First-principles data

Within transition-state theory on optB88-vdW//r²SCAN+rVV10, Mo(CO)6 adsorbed on a full inhibitor layer of butylphosphonic acid (bound by BuPO3H2 → PC4H10O3* + ½ H2; 5.6 per nm²), less one molecule per cell, on clean (100) surface of TiN (1.78 nm² cell, gas at 10 Pa) (remark: not checked against measurements; its electronic state is in doubt; with estimated vibrations) is found to have a log10 of the equilibrium fractional coverage by the intact molecule, ignoring reactions (250 °C) of -6.3.
Within transition-state theory on rev-vdW-DF2//r²SCAN+rVV10, tricarbonyl(trimethylenemethane)ruthenium adsorbed on a full inhibitor layer of aniline (bound by aniline → aniline*; 3.3 per nm²), less one molecule per cell, on amorphous HfO2 with 6.7 × 10¹⁴ F atoms/cm² (1.19 nm² cell, gas at 10 Pa) (remark: not checked against measurements; one patch of a glass that a learned potential made; the slab has a lower form; with estimated vibrations) is found to have a log10 of the equilibrium fractional coverage by the intact molecule, ignoring reactions (250 °C) of -8.3.
Bis(ethylcyclopentadienyl)ruthenium adsorbed on a full inhibitor layer of butylsilane (bound by SiH3(nBu) → SiC4H11* + ½ H2; 6.1 per nm²) on clean (111) surface of copper (1.48 nm² cell, gas at 10 Pa) was studied in transition-state theory on optB88-vdW//r²SCAN+rVV10 (remark: not checked against measurements; with estimated vibrations), where its log10 of the equilibrium fractional coverage by the intact molecule, ignoring reactions (250 °C) equals -8.6.
H2 adsorbed on a full inhibitor layer of 1,3-dimethylimidazol-2-ylidene (bound by IMe → C5H7N2* + ½ H2; 3.4 per nm²) on clean (110) surface of tungsten (1.48 nm² cell, gas at 10 Pa) was studied in transition-state theory on r²SCAN+rVV10 (remark: this method missed its lab check on layers' densities and losses), where its log10 of the equilibrium fractional coverage by the intact molecule, ignoring reactions (250 °C) equals -7.4.